Computed values

β-dicalcium silicate [P2_1/c, No. 14] by DFT-HSE06 -> theoretical minimum direct energy gap 6.64 eV
PdZrO4 [Cmmm] by DFT-r2SCAN -> average volume per atom 12 Å3/atom
strontium fluoroberyllate [P2_1/c, No. 14] by DFT-r2SCAN -> volumetric mass density 3.77 g/cm^3, decomposition energy ΔEd (compound minus competing phases) -55 meV atom⁻¹, cohesion energy 5.45 eV atom⁻¹
(011) Cs3PtRbTe surface [Pmn2_1, No. 31] by r2SCAN+rVV10 -> surface energy γ 0.3 J m-2
3R-MoS2 [R3m] by DFT-HSE06 -> theoretical band gap 1.4 eV
SrAl2O4 [P21], (001) surface by r2SCAN+rVV10 -> surface energy γ 1.4 J m-2
O8Sn3Ta2 [C2/c, No. 15] by DFT-HSE06 -> theoretical band gap 2.9 eV
Li5Zn2N3 [R3m] by DFT-HSE06 -> theoretical band gap 1.7 eV